{"formula": "BaP2N4", "sg": "No. 216", "xc": "r2SCAN meta-GGA", "shear modulus G [GPa]": 112.8, "elastic modulus [GPa]": 283}
{"formula": "Rb2PdCl4 (rubidium tetrachloropalladate)", "sg": "No. 123", "xc": "r²SCAN+rVV10", "shear modulus G [GPa]": 9, "elastic modulus [GPa]": 23}
{"formula": "SnPbSe2", "sg": "No. 166", "xc": "r2SCAN meta-GGA", "shear modulus G [GPa]": 31, "elastic modulus [GPa]": 77}
{"formula": "Au3IrGd4", "sg": "No. 229", "xc": "r2SCAN meta-GGA", "shear modulus G [GPa]": 32, "elastic modulus [GPa]": 87}
{"formula": "CaC2-type barium peroxide", "xc": "r2SCAN meta-GGA", "shear modulus G [GPa]": 39.9, "elastic modulus [GPa]": 102}
{"formula": "Ir3La2Si2", "sg": "No. 38", "xc": "GGA-PBE", "shear modulus G [GPa]": 43, "elastic modulus [GPa]": 116}
{"formula": "TaIr", "sg": "Pmma", "xc": "GGA-PBE", "shear modulus G [GPa]": 96, "elastic modulus [GPa]": 257}
{"formula": "Ni3MgN", "sg": "No. 221", "xc": "r2SCAN meta-GGA", "shear modulus G [GPa]": 70, "elastic modulus [GPa]": 187}
{"formula": "UO3", "sg": "Pm-3n", "xc": "r²SCAN+U", "shear modulus G [GPa]": 47.8, "elastic modulus [GPa]": 136}
{"formula": "PdO2 (palladium dioxide)", "sg": "No. 58", "xc": "r2SCAN meta-GGA", "shear modulus G [GPa]": 93, "elastic modulus [GPa]": 243}
{"formula": "Ag2La", "sg": "No. 74", "xc": "r2SCAN meta-GGA", "shear modulus G [GPa]": 15, "elastic modulus [GPa]": 41}
{"formula": "CuTe2Cl", "sg": "No. 54", "xc": "r²SCAN+rVV10", "shear modulus G [GPa]": 13, "elastic modulus [GPa]": 33}
{"formula": "Ti4NbMoAl2", "sg": "I4/mmm", "xc": "r2SCAN meta-GGA", "shear modulus G [GPa]": 51, "elastic modulus [GPa]": 137}
{"formula": "Cu2S", "sg": "Cmcm", "xc": "r2SCAN meta-GGA", "shear modulus G [GPa]": 23, "elastic modulus [GPa]": 60}
{"formula": "ReTaTe", "sg": "No. 216", "xc": "r2SCAN meta-GGA", "shear modulus G [GPa]": 70, "elastic modulus [GPa]": 187}
{"formula": "PtRb2C4", "sg": "No. 164", "xc": "r²SCAN+rVV10", "shear modulus G [GPa]": 17, "elastic modulus [GPa]": 45}